Simulation summary

## amorphous Al2O3 with 7.2 OH/nm², reaction O-H* + Mo(NtBu)2(NMe2)2 → O-Mo(NtBu)2(NMe2)* + HNMe2 (Mo(NtBu)2(NMe2)2 = bis(tert-butylimido)bis(dimethylamido)molybdenum) at a full inhibitor layer of (dimethylamino)trimethylsilane (bound by SiMe3(NMe2) + H* → SiC3H9* + C2H7N; 2.7 per nm²), less one molecule per cell,, 1.11 nm² supercell, gas pressure 10 Pa
transition-state theory on optB88-vdW//r2SCAN+rVV10 results
remark: not checked against measurements; a surface atom is drawn up, over an unknown barrier; from a constrained structure, not a true saddle; one patch of a glass that a learned potential made; the slab has a lower form; the true top may be higher; with estimated vibrations
log10 of the backward rate constant (s⁻¹) at 250 °C: 7.9

## hexagonal Ru [P63/mmc], [0001]-oriented step edge on the (10-10) face, 11-fold coordinated Ru atom (cutoff 3.15 Å) on the unreconstructed (4-1-30) vicinal surface, monolayer-high steps, 9.4 Å wide terraces with closely spaced top two planes, edge termination second lowest in PBEsol energy, with 5-fold coordinated Ru as its least coordinated atom
PBEsol results
displacement u_⊥ from the bulk lattice site (normal to the vicinal plane, positive outwards): 0.00 Å
average bond length change relative to bulk: 0.0 %
mean energy of the filled d states (E_F set to zero): -3.13 eV